Simulation summary

hydroxylated (-111) face of monoclinic-phase HfO2 bearing 2.3 terminal and 2.3 bridging OH groups per square nanometer, Cl atom (bonded to W, and to Hf of the surface; one of 3 alike) of intact adsorbed WCl6, coverage 0.76 × 10¹⁴ cm⁻² by PBEsol ΔSCF on r2SCAN+rVV10 geometries (remark: not checked against measurements; at best metastable, as a reacted form is lower; a bond of the surface opens) => Cl 2p3/2 binding energy shift relative to Cl bonded to W in gas-phase WCl6 -1.75 eV
hydroxylated w-ZnO(0001) with a bridging OH coverage of 5.6 nm⁻², Cl atom (bonded to Si; accepting an H bond from O) of intact adsorbed SiHCl3, coverage 0.92 × 10¹⁴ cm⁻² by r2SCAN ΔSCF on r2SCAN+rVV10 geometries (remark: not checked against measurements; the slab has an unscreened polarization field; at best metastable, as a reacted form is lower; a bond of the surface opens) => Cl 2p3/2 binding energy shift relative to Cl bonded to Si in gas-phase SiHCl3 -4.43 eV, Cl 2p3/2 binding-energy shift excluding final-state relaxation, relative to Cl bound to Si in gaseous SiHCl3 -2.96 eV, electronic relaxation part of the chlorine 2p3/2 XPS shift, referenced to Cl attached to Si in SiHCl3 vapour -1.47 eV